We ran r²SCAN+rVV10 on tetragonal InZn$_2$AgS$_4$ (No. 121) and found that its m$_h$* (harmonic average over directions) is 0.402 m_0.
We ran DFT (PBEsol) on cubic InNiPdZn (No. 216) and found that its C44 is 59.92 GPa, its orientationally averaged unscreened plasma frequency is 7.196 eV, its direction-averaged ρλ is 7.688 10⁻¹⁶ Ω m² and its Poisson's ratio (Voigt–Reuss–Hill average) is 0.442.
When monoclinic CaSr$_3$BaO$_5$ (No. 8) is calculated with hybrid DFT (HSE06), the formation enthalpy is -2.72 eV per atom.
When ZnGa2Te2Se2 (C2) is calculated with PBE0, the Debye characteristic temperature from elastic data is 230.1 K.